First-principles data

Compound; Symmetry; Case; observed; Method; Remark; Valence band maximum below the vacuum level [eV]
α-GaGeTe; -; ultrathin sheet, 2 layers thick; -; LDA; -; 4.81
PbBr2; -; Sb substituting for Pb in a sheet, 25% Sb; -; r²SCAN; -; 5.58
Si2AsP; -; sheet; -; HSE03; doubtful; 6.03
(11-20) Al3As2Sb surface; #156; slab thickness = 6.3 Å; -; GGA-PBE; -; 5.13
(100) Si3Ge2Sn surface; #44; hydrogen-terminated film, 8.0 Å thick; -; GGA-PBEsol; -; 4.40
(11-20) hexagonal La2O2S surface; #164; slab thickness = 8.0 Å; -; HSE06@PBE; -; 4.89
PbBrI; #156; ultrathin sheet, 3 layers thick; -; rev-vdW-DF2; doubtful; 6.27
Hg2ZnTe3; -; (010) film, about 13 Å thick ({110} on the underlying cubic axes); -; LDA; -; 5.03
(11-20) ordered AlAs0.5P0.5 surface; #156; slab thickness = 5.9 Å; -; LDA; -; 5.75
Sb2SeTe2; #160; ultrathin sheet, 2 layers thick; -; LDA; doubtful; 4.73
HfPtSSe3; #6; ultrathin sheet, 1 monolayer; -; r2SCAN+rVV10; doubtful; 5.64
WSeTe; #62; ultrathin sheet, 2 layers thick; -; LDA; -; 5.00
(11-20) ordered Cd0.5Hg0.5Te surface; #160; slab thickness = 4.7 Å; -; GGA-PBEsol; -; 5.18
GeP; -; sheet; -; GGA-PBEsol; -; 5.64
(110) rutile-type SiO2 surface; -; slab thickness = 5.9 Å; SiO2 (amorphous): ionisation energy = 9.4 eV; HSE06@PBE; -; 9.50
Zr3S4Se2; C2/m; sheet, 1 layer; -; LDA; -; 6.08
SnPtSe4; #10; ultrathin sheet, 1 monolayer; -; LDA; -; 5.61
AlN; -; thin (110)-oriented layer, t ≈ 11 Å, outermost Al atoms replaced with In; -; HSE06@PBE; -; 5.35
(110) sphalerite-type CdSe surface; -; slab thickness = 12.9 Å; CdSe (wurtzite, P63mc): ionisation energy = 6.62 eV ((110) face, photothreshold); RPBE; -; 5.55
InS; #187; ultrathin sheet, 3 layers thick; -; LDA; -; 6.04
(11-20) GaAl3N3P surface; #156; slab thickness = 8.2 Å; -; GGA-PBEsol; -; 4.61
(11-20) ordered Cd0.5Hg0.5S surface; #156; slab thickness = 8.3 Å; -; PW91; -; 5.93
GeTiO3; #148; ultrathin sheet, 1 monolayer; -; HSE; -; 6.36
ordered Hf0.5Zr0.5S2; #12; ultrathin sheet, 3 layers thick; -; GGA-PBEsol; -; 6.35